DFT results

| Compound | Space group | Functional | Formation energy [eV atom⁻¹] |
|---|---|---|---|
| Cs2ZnInBi2 | Ibam | r2SCAN+rVV10 | -0.40 |
| GeSnZr | Cmcm | DFT (r2SCAN) | -0.43 |
| AgCs2S4V | Fddd | r2SCAN+rVV10 | -1.15 |
| OsRh7Ge4 | Pm | DFT (r2SCAN) | -0.35 |